{"formula": "4H-SiC", "case": "Ti_Si-O_C complex, 4H polytype, charge -1, Cs symmetry", "xc": "PBEsol at r2SCAN's lattice", "mean distance from O to 2 Si neighbours (for the defect's O) [Å]": 1.699}